Simulation summary

crystal	case	functional	remark	coating thickness t (highest atom of the surface before coating to highest atom of the monolayer, H ignored) [Å]
bare Cu(100)	ordered monolayer of the thiol C11H24OS (R-SH → RS* + ½ H2, R = 11-hydroxyundecyl), 5.26 molecules per nm², 2 per cell	rev-vdW-DF2	this kind of calculation missed its lab check; without the metal adatoms that real thiolates bind	15.5
pristine (001) facet of monoclinic-phase HfO$_{2}$	ordered monolayer of the amine C6H7N (R-NH2 → RNH2*, R = phenyl), packing density 2.53 molecules/nm², 2 per supercell	rev-vdW-DF2	this kind of calculation missed its lab check; includes a rearrangement of the surface	4.3